First-principles data

At the GGA-PBEsol level, K4Ag2AsBi (space group Amm2, orthorhombic) (+3% biaxial strain parallel to (001)) shows a volume of 33 A^3/atom.
At the PET-OMat-S+D3(BJ) (machine-learned potential) level, Bi4Sb2Te9 (space group C2/m, monoclinic) shows a heat of formation of -0.2 eV/atom.
According to MACE-MPA-0+D3(BJ) (machine-learned potential), ordered BiOI0.5Cl0.5 (space group Pmn21, orthorhombic) (remark: without LO-TO splitting) has a top zone-centre optical mode of 482 cm^-1.
At the GGA-PBE level, Mg2LaTe3F (space group P-6m2, hexagonal) shows a calculated Eg^dir of 1.456 eV.
At the GGA-PBEsol level, CoPd2Si6 (space group P-3m1, trigonal) shows a volumetric mass density of 5.578 g/cm^3, a mean nearest-neighbour (NN) spacing of 2.360 Å, an a-axis length of 3.893 Å, a c of 9.986 Å and a ⟨d⟩ from the Pd site to its 8 NNs of 2.471 Å.
According to PET-MAD-S 1.6+D3(BJ) (machine-learned potential), Cs2SnPbCl6 (space group P4/mmm) (-2% biaxial strain in the (001) plane) has a volume of 34 A^3/atom.
At the r²SCAN level, YMnWO6 (space group C2/c, monoclinic) shows a magnetization M of 0.4 Bohr magnetons per atom.
According to GGA-PBEsol, ordered Ge0.125Si0.875 (space group Pmm2, orthorhombic) (+3% [100]/[010] shear strain) (remark: without LO-TO splitting) has a top zone-centre optical mode of 502 cm^-1.